Task: estimate the r²SCAN+rVV10 result for a surface Si atom (bonded to 3 Si, and to Al of the adsorbate; 0.2 Å below the adsorbate-free surface's top heavy atom; one of 2 alike) beside reacted AlMe2Cl (split into CH3AlCl (on Si) and CH3 (on Si)) on bare Si(100), with buckled dimers (p(2×2)) (coverage 0.85 per nm²) (remark: other products may be lower).
Answer: min. Si-Si bond distance 2.36 Å, longest Si–Si bond length 2.41 Å and Si–Al(ads) bond length 2.55 Å